first transition state in the aqueous cleavage of the Si-F bond of Si(OH)3-F by water, 1 further explicit water, in pure water, associative path; at this point: Si-O forms
functional: B3LYP-D4/C-PCM
Si–F distance to the leaving group: 1.648 Å
modulus of the imaginary frequency ω_i: 125 cm-1
length of the partially formed Si-O bond: 2.227 Å
forming bond–leaving group bond angle: 178 °

amorphous In-Ga-Zn oxide (In:Ga:Zn = 1:2:1), In atom (bonded to 5 O at 2.11 to 2.34 Å), defect-free, quenched sample 6
functional: r2SCAN with semicore states
remark: such values missed their lab check, which had only other elements; a learned potential made the glass
quadrupole coupling constant C_Q of ¹¹⁵In: 225 MHz

bixbyite In₂O₃(111) ALD starting surface with 3.4 bridging hydroxyls (OH) per nm², reaction O-InCl2* + H2O → O-InCl(OH)* + HCl (co-reactant's ligand exchange; following O-H* + InCl3 → O-InCl2* + HCl; the grafted In is bonded to one O and one OH of the surface), 1.78 nm² supercell
functional: HSE06-D3(BJ)//r2SCAN+rVV10
remark: r2SCAN+rVV10 missed its lab check on barriers; a higher saddle may lie on the way; the saddle may be that of another motion
forward reaction barrier from the adsorbed state: 1.68 eV
TS energy vs. separated reactants: 0.67 eV
activation energy of the reverse reaction starting from an intermediate: 0.15 eV
maximum uphill energy along the full pathway through desorption, from any state to any later one: 1.99 eV

reaction Ti(CH₃)Cl₃* → Ti(CH₂)Cl₃* + H* on Al-terminated Al₃Ti(110) precovered with 17.1 H per nm², supercell area of 1.4 nm²
functional: harmonic transition-state theory on RPBE//rev-vdW-DF2
remark: the search may have missed a lower arrangement of the layer; a lower path may have been missed; may be too fast, as any rise to the separated fragments isn't counted
log10(k_f/s⁻¹) at 200 °C: -2.6
log10(k_f/s⁻¹) at 300 °C: 0.0
log10(k_f/s⁻¹) at 400 °C: 1.8

the aqueous oxidation of the Ge-Si bond of Ge(SiH3)(OH)F-SiH3 (a cluster model of SiGe) by HO2⁻, 3 further explicit waters, etchant at 1 mol/L, multistep oxidation
functional: PBE0-D3(BJ)/SMD//B3LYP-D4
remark: this method missed its lab check
Gibbs energy change ΔG for forming the prereaction complex from the separated reactants at 25 °C: -5.7 kJ/mol
Gibbs free energy of the first intermediate (bond intact) relative to the separated reactants at 25 °C: -11.5 kJ/mol
Gibbs free energy of the second intermediate (bond cleaved, nothing in its place) relative to the separated reactants at 25 °C: -17.5 kJ/mol
Gibbs energy of the third transition state relative to the separated reactants (Ge-O forms, O-O breaks and H transfer, 25 °C): 6.8 kJ/mol
free energy of the product complex with respect to the isolated reactants at 25 °C: -463.4 kJ/mol

CO* → C* + O* on Si-terminated NbSi₂(101̄2) with 13.7 Si/nm² preadsorbed, supercell area of 1.53 nm²
functional: r2SCAN+rVV10//rev-vdW-DF2
remark: not checked against measurements; the surface itself rearranges; the layer has a lower arrangement that the search missed
reaction energy for separately adsorbed reactants and products: -1.47 eV

monoclinic (P21/c) HfO2 with Sr on 3.12% of the cation sites and Mo on 3.12% of the cation sites, stress-free, one quasi-random Hf30SrMoO64 cell
functional: LDA
remark: not checked against measurements
E − E_Pca2_1: -40.2 meV per formula unit

rutile TiO₂ (space group P4₂/mnm), Ru dopant on a Ti site (Ru_Ti), M_tot = 3 μ_B at q = +1, M_tot = 2 μ_B at q = 0, metastable state at q = +1
functional: DD-r2SCAN
remark: depends on the cell's size; from an extrapolated curve; such barriers missed their lab check, and real ones can be far lower
classical electron capture barrier at charge +1 from the configuration coordinate diagram: 0.27 eV

F-doped amorphous Ga-Zn-O (one F_O, Ga:Zn = 1:2), averaged over 3 sites, 4 Zn in the first shell of the replaced O
functional: HSE06
remark: a learned potential made the glass; not checked against measurements
Fermi level, counted upwards from the conduction band minimum, at which the ion takes two electrons and parts into a neutral O vacancy and a distant ion (charge +1): 0.41 eV

the reaction SiH2Cl2* → SiHCl2* + H* on Si-terminated IrSi(011) (axes b < a < c) precovered with 19.1 Ir per nm², 1.57 nm² cell
functional: harmonic transition-state theory on RPBE//rev-vdW-DF2
remark: the saddle is mainly another motion than the bond's breaking
log10 of the reactive sticking coefficient at 300 °C: -7.4

CH₃CH(CH₃)OH(ads) → CH₃CH(CH₃)O(ads) + H(ads) on Mo(110) at a F precoverage of 10.7 nm⁻², supercell area of 1.12 nm²
functional: r2SCAN+rVV10//rev-vdW-DF2
remark: the same calculation in rev-vdW-DF2 missed its lab check on clean surfaces' barriers; the layer has a lower arrangement that the search missed; the barrier may be too high, as the path starts above the reactants' lowest state; any barrier to entering the layer is left out
transition-state energy referenced to the vapor-phase reactant: -0.68 eV

gaseous SnH(CF3), name: hydrido(trifluoromethyl)tin
functional: binary-encounter-Bethe (BEB) theory on G0W0 levels//ωB97X-D3(BJ)
remark: this method missed its lab check
maximum total electron-impact ionization cross section: 9.34 Å²